Calculated properties

Compound; Symmetry; Case; Functional; Remark; Result
ScNiCuAl; P-3m1; -; LDA; doubtful: it includes the strain energy of another functional's geometry; enthalpy of formation -0.52 eV per atom
L12 Ni3Sn; Pm-3m; -; PET-OMat-S (machine-learned potential); -; "modulus of rigidity (Hill average) 74.62 GPa; polycrystalline Young's modulus (Hill) 194.2 GPa; C11 234.9 GPa; C12 126.4 GPa; C44 92.37 GPa; VRH Poisson's ratio 0.301"
IrNi7Ge4; P-3m1; -; PBEsol; -; calculated E_gap 0.00 eV
ordered Cd0.75Zn0.25S0.75Te0.25; P3m1; at 4 GPa; HSE06; -; cell volume per atom 24.6 A^3/atom